Simulation summary

crystal & symmetry & case & method & result \\
\hline
As2SSc6Se3 & #5 & - & PBEsol & density of states within about 0.4 eV of the Fermi level 0.446 states/eV per atom; shear modulus (Hill average) 54.50 GPa; Young's modulus (Hill average) 136.7 GPa; highest zone-centre vibration of the computed cell 311.9 cm⁻¹; energy of mixing from Sc3AsSe2 and Sc3AsS2 in the Immm structure 0.332 meV/atom; Poisson's ratio (Hill average) 0.254 \\
Sr2ZnGa2 & C2/m & neutral Zn-on-Ga antisite (4-fold site), 30-atom cell & PBEsol & density of states within about 0.4 eV of the Fermi level 0.623 states/eV per atom \\
Cr23C6 (chromium carbide) & #225 & scandium at the chromium position (Sc_{Cr}) (12-fold site), substituted fraction x = 1/23 & HSE06 & density of states within about 0.4 eV of the Fermi level 0.514 states/eV per atom \\
Y2GaSnGe (yttrium gallium tin germanide) & #11 & neutral yttrium-site vacancy (V_{Y}), 30-atom supercell & HISS & density of states within about 0.4 eV of the Fermi level 0.422 states/eV per atom \\
Sr-Ir-Cd-In compound Sr2IrCdIn & #8 & - & optB88-vdW & density of states within about 0.4 eV of the Fermi level 0.627 states/eV per atom \\
Fe-Al compound FeAl6 & #63 & - & optPBE-vdW & density of states within about 0.4 eV of the Fermi level 0.337 states/eV per atom \\
LaPtAs (lanthanum platinum arsenide) & #194 & neutral lanthanum-site vacancy (V_{La}), 24-atom supercell & OFR2 & density of states within about 0.4 eV of the Fermi level 0.432 states/eV per atom \\
Co-Ag-Ti-Al compound CoAg3Ti2Al2 & #21 & - & WC & density of states within about 0.4 eV of the Fermi level 0.666 states/eV per atom \\
CGa2NSc4 & #164 & neutral scandium-site vacancy (V_{Sc}) (next to 3 C), 32-atom supercell & HSE06 & density of states within about 0.4 eV of the Fermi level 0.405 states/eV per atom \\
Mg-Sc-Zr compound MgScZr & #129 & - & LDA & density of states within about 0.4 eV of the Fermi level 1.010 states/eV per atom \\
NbWS2Se2 & Cm & - & r2SCAN+rVV10+SOC & density of states within about 0.4 eV of the Fermi level 0.389 states/eV per atom \\
AlCu2InPt2Ti2 & #115 & niobium at the titanium position (Nb_{Ti}) (14-fold site), substituted fraction x = 1/8 & HISS & density of states within about 0.4 eV of the Fermi level 0.178 states/eV per atom \\
SrRuIrSi2 (strontium ruthenium iridium silicide) & #119 & silver at the ruthenium position (Ag_{Ru}), substituted fraction x = 1/5 & r²SCAN & density of states within about 0.4 eV of the Fermi level 0.348 states/eV per atom \\
MnFe3B4 (manganese iron boride) & #25 & - & r²SCAN & density of states within about 0.4 eV of the Fermi level 0.420 states/eV per atom; spin polarisation near the Fermi level -32.57 %; largest spin moment on one atom 2.499 μB \\
Nb-Mo compound NbMo6 & #148 & neutral molybdenum-on-niobium antisite (Mo_{Nb}), 35-atom supercell & r²SCAN & density of states within about 0.4 eV of the Fermi level 0.538 states/eV per atom \\
ordered Ag7Sn0.5Ge0.5 & #38 & - & HSE06 & density of states within about 0.4 eV of the Fermi level 0.254 states/eV per atom \\